With HSE06@PBE, we obtain for ordered K₀.₅Li₀.₅TaO₃ in R32, #155 a calculated minimum vertical band gap of 4.377 eV.